Crystal & Symmetry & System & Functional & Lowest phonon frequency (over a small supercell's wavevectors without the translations, negative if imaginary, at 6% tensile strain) [THz] & Lowest phonon frequency (over a small supercell's wavevectors without the translations, negative if imaginary, at 9% tensile strain) [THz] \\
\hline
LiTaO3 & R3c & LiNbO3-type structure, in uniaxial strain normal to (0001), lateral lattice held & DFT-r2SCAN & 3.32 & 2.94 \\